DFT results

Formula & Symmetry & Case & Method & Remark & Result \\
\hline
clean Ru(0001) surface & - & H2 adsorbed on a full inhibitor layer of butylphosphonic acid (bound by BuPO3H2 → PC4H10O3* + ½ H2; 5.7 per nm²), A = 1.57 nm² per cell & optB88-vdW//r2SCAN+rVV10 & r2SCAN+rVV10 missed its lab check on layers' densities and losses; includes a rearrangement of the surface & molecular adsorption energy (negative if bound) -0.15 eV \\
amorphous Ga-Zn-O with Ga:Zn = 5:1 & - & Ga atom (neighbours O at 1.84, 1.84 and 1.94 Å; nearest metal Ga at 3.01 Å; 1.75 Å from the defect) with the most spin in its sphere at an O vacancy (charge +1; the missing O was bonded to 3 Ga; nearest metals Ga at 1.8 Å, Ga at 1.9 Å, Ga at 2.9 Å, Zn at 3.7 Å and Ga at 3.7 Å) & HSE06 on r2SCAN geometries & not checked against measurements; a learned potential made the glass; this method's Ga and In couplings were 30 to 70% too small in two measured radicals; the isotropic part lacks core polarization; this form is never the stable one in HSE06 & isotropic ⁶⁹Ga hyperfine coupling 3165 MHz; principal ⁶⁹Ga hyperfine value (smallest in size) 3087 MHz; principal ⁶⁹Ga hyperfine value (middle in size) 3087 MHz; principal ⁶⁹Ga hyperfine value (largest in size) 3321 MHz \\
one CH4 molecule on free-standing monolayer h-BN with a triangular nine-atom hole (six B and three N) whose 9 rim atoms each carry one H & - & - & r2SCAN+rVV10 & - & zero-point correction to the energy relative to the free gas (at the transition state for passing through) 0.057 eV \\
gaseous BCl(OiPr) & - & name: chloro(isopropoxo)boron & ωB97M-V//ωB97X-D3(BJ) & not checked against measurements & vertical ionization energy 7.99 eV; adiabatic ionization energy 6.13 eV; vertical electron affinity 0.45 eV; adiabatic electron affinity (the anion is in loosely held pieces) 1.32 eV; anion vertical detachment energy (the anion is in loosely held pieces) 4.39 eV \\
methylated amorphous SiO2 (a model of SiOCH), with 2.8 Si-CH3 and 1.4 OH per nm², carrying the product of O-H* + Ru(PhEt)(Et-chd) → O-Ru(PhEt)(Et-chd·H)* & - & reaction Ru(PhEt)(Et-chd·H)* + H2 → RuH(PhEt)* + Et-chd·H2, A = 1.45 nm² per cell & r2SCAN+rVV10 & not checked against measurements; a higher saddle may lie on the way; a lower path may exist; an unconfirmed saddle; its electronic state is in doubt; one patch of a glass that a learned potential made; the slab may have a lower form & activation barrier (from the adsorbed state) 1.27 eV; transition-state energy (relative to the separated reactants) 1.22 eV \\
reaction CO* → C* + O* on Si-terminated tetragonal MoSi2(112) & - & - & harmonic transition-state theory on RPBE//rev-vdW-DF2 & the surface itself rearranges & log10 of the forward rate constant in s⁻¹ (200 °C) 1.6; log10 of the forward rate constant in s⁻¹ (300 °C) 3.4; log10 of the forward rate constant in s⁻¹ (400 °C) 4.6; log10 of the backward rate constant in s⁻¹ (300 °C, per site at unit coverages) 1.9; log10 of the reaction probability per collision from the gas (300 °C) -10.3 \\
aluminium nitride & - & hydrogen interstitial defect neighboring a hydrogen interstitial defect, charge -1, spin 1/2, about C3v symmetry, nucleus: H with 3 Al at 1.75 to 1.76 Å, part of the defect, 2.22 Å from the atom with the most spin & PBEsol on HSE06 geometries & this charge is never the stable one & isotropic ¹H hyperfine coupling a 21.0 MHz; axial ¹H hyperfine coupling b (A∥ = a + 2b) 3.64 MHz; net spin on the atom (in its Voronoi cell) 0.009 electrons \\
AlCl4* → AlCl3* + Cl* on Al/Co-terminated CoAl(110) & - & - & r2SCAN+rVV10//rev-vdW-DF2 & the same calculation in rev-vdW-DF2 missed its lab check; a bond is so stretched that an adsorbate may be little more than its pieces; the barrier may be too low, as DFT didn't follow the whole path; the slab's lower magnetic state isn't used & activation barrier from the adsorbed reactant 0.24 eV \\
m-hafnium dioxide & - & carbon interstitial defect, charge +1, spin 1/2, about C1 symmetry, nucleus: C with 2 O at 1.41 to 1.42 Å and 2 Hf at 2.32 to 2.39 Å, part of the defect and with the most spin & PBEsol on HSE06 geometries & - & isotropic ¹³C hyperfine coupling a 87.3 MHz; axial ¹³C hyperfine coupling b (A∥ = a + 2b) 58.7 MHz; net spin on the atom (in its Voronoi cell) 0.543 electrons \\
amorphous WO3 with 4.1 OH per nm² (a model of tungsten's native oxide) versus amorphous SiO2 with 4.1 OH per nm² & - & initial uptake of tetraisopropoxohafnium with no inhibitor, precursor at 10 Pa & transition-state theory on r2SCAN+rVV10 (no better than guessing on published processes) & this method missed its lab check on sticking probabilities; first steps on ideal surfaces, not a film's selectivity; one patch of a glass that a learned potential made; the slab has a lower form; this approach missed its lab check on selectivity; uptake on oxidised W may be too high & log10 of the uptake rate on oxidised W over that on SiO2 (150 °C) 0.0; log10 of the uptake rate on oxidised W over that on SiO2 (250 °C) 0.0; log10 of the uptake rate on oxidised W over that on SiO2 (350 °C) 0.0 \\
aluminium & Fm$\bar{3}$m, no. 225 & Re solute–vacancy exchange jump into a neighboring Al site, 2.83 Å hop along (0, 0.5, 0.5) in fractional coordinates & LAK + a wind-force scattering model & the same calculation in r2SCAN missed its lab check; may depend on the cell's size & electron-wind coefficient K, the wind's effective charge times the resistivity (negative if pushed along the electron flow) (current along the jump) -1564 μΩ cm \\
clean C54-TiSi$_2$(001) & - & surface Si atom (bonded to Ti and 2 Si, and to F and N of the adsorbate; 0.7 Å above the adsorbate-free surface's top heavy atom) beside reacted NF3 (split into N (on Si and Ti), F (on Si) and 2 × F (on Ti)), adsorbed at an areal density of 0.64/nm² & r2SCAN on r2SCAN+rVV10 geometries & the thin slab distorts; the surface is metastable, as it has a lower form; other products may be lower & Bader charge of Si (ground state) 1.48 e; Bader charge of Si (with the core hole, counting its charge) 1.08 e \\
amorphous Al2O3 on amorphous InGaZnO4 & - & In atom (bonded to 6 O at 2.07 to 2.36 Å; 2.8 Å from the defect's centre; 0.5 Å into the amorphous Al2O3 from the interface) at an O vacancy with added N (charge +3; spin moment 2 μB; 2.2 Å into the amorphous Al2O3 from the interface) in a stack & HSE06 ΔSCF & atoms' shifts narrowly missed their lab check; one small model of the interface; the mean of any spin-split line; includes a wider rearrangement of the stack; atoms move off their sites & core-level In 3d binding-energy shift (relative to the same atom without the defect) 1.24 eV \\
gaseous RuF2(NH2)⁻ & - & triplet, anion of: amidodifluororuthenium & ωB97M-V//ωB97X-D3(BJ) & the singlet is spin-contaminated, so the true gap is probably about twice this & electronic energy of the singlet relative to the triplet 0.39 eV \\
rhenium & P6$_3$/mmc, no. 194 & (0001) I1 intrinsic stacking fault, in-plane biaxial strain of +2% (positive = tensile) & PBEsol on r2SCAN geometries & not checked against measurements & fault energy 54.1 mJ/m² \\
the gas-phase reaction Ge(OEt)4 → Ge(OEt)3 + OEt & - & - & PBE0-D3(BJ) & not checked against measurements & bond dissociation enthalpy at 298 K 359.3 kJ/mol; reaction entropy at 298 K and 1 bar 220 J/(mol K) \\
EtSH adsorbed on fluorinated bixbyite Y2O3(111), with 3.1 bridging F per nm² & - & molecular adsorption, coverage 0.52 nm⁻² & r2SCAN+rVV10 & at best metastable, as a reacted form is lower in r2SCAN+rVV10 & deformation energy of the surface 0.08 eV; deformation energy of the adsorbate 0.05 eV; interaction energy of the deformed adsorbate and surface -1.14 eV; nonlocal dispersion term of the adsorption energy -0.29 eV \\
gas-phase dissociative ionization e⁻ + InCl2(OPh) → InCl(OPh) + Cl⁺ + 2 e⁻ & - & - & r2SCAN-D4//ωB97X-D3(BJ) & not checked against measurements & thermochemical threshold energy at 0 K 16.57 eV \\
a-InGaZnO$_4$ at a low density of 4.75 g/cm³ & - & Ga atom (bonded to 4 O at 1.84 to 1.85 Å), no defects, quench #1 & HSE06 on r2SCAN geometries & such values missed their lab check; a learned potential made the glass & quadrupole coupling C_Q of ⁷¹Ga -6.4 MHz \\
one Mn atom on free-standing monolayer 1H-MoTe2 with one Te vacancy in the upper face & - & - & HSE06+rVV10 on r2SCAN+rVV10 geometries & the same calculation in r2SCAN+rVV10 missed its lab check & binding energy (at its deepest site, against the free atom, positive if bound) 3.72 eV; energy relative to an adatom on the pristine sheet (at its deepest site) -3.01 eV \\
osmium & P6$_3$/mmc, no. 194 & free-standing (10$\bar{1}$0) slab, 1.9 nm thick,, 16 atomic layers, both surfaces Os-terminated and cleaved 0.79 Å above the next layer, T = 300 K, transport along [1$\bar{2}$10] & PBEsol + non-self-consistent spin-orbit coupling on rescaled r2SCAN geometries & not checked against measurements; functionals differ widely on its moments & ballistic conductance per width 26.6 G₀/nm; ballistic conductance per cross-sectional area 1.09 ×10¹⁵ S/m²; ratio to the bulk's ballistic conductance per area 0.964; ratio to the bulk's conductivity (at the same constant relaxation time) 0.725 \\
*SiH$_2$F$_2$ → *SiHF$_2$ + *H on NiSi$_2$(111) (Si-terminated) & - & - & rev-vdW-DF2 & - & Si-H distance in the transition state (breaking bond) 1.67 Å; magnitude of the transition state's imaginary frequency (rigid slab) 306 cm-1; net Bader charge on the adsorbate in the transition state -0.29 e; zero-point correction to the forward barrier -0.09 eV \\
amorphous In-Ga-Zn-O (In:Ga:Zn = 5:1:3) & - & O atom (bonded to 3 In and 1 Zn at 1.99 to 2.34 Å), no defects, quench #4 & LAK on r2SCAN geometries & such values missed their lab check; a learned potential made the glass & quadrupole coupling C_Q of ¹⁷O -1.70 MHz \\
0.25 ML O(fcc)/Ir(111)-(2×2) & - & C atom (bonded to 3 H and In; one of 3 alike) of intact adsorbed InMe3, adsorbed at an areal density of 0.98/nm² & r2SCAN ΔSCF on r2SCAN+rVV10 geometries & not checked against measurements; at best metastable, as a reacted form is lower & core-level C 1s binding-energy shift (relative to C bonded to 3 H and In in gaseous InMe3, after adding the adsorbate-free surface's work function) -1.75 eV; initial-state part of the C 1s shift (relative to C bonded to 3 H and In in gaseous InMe3, after adding the adsorbate-free surface's work function) 0.59 eV; final-state (screening) part of the C 1s shift (relative to C bonded to 3 H and In in gaseous InMe3, after adding the adsorbate-free surface's work function) -2.34 eV \\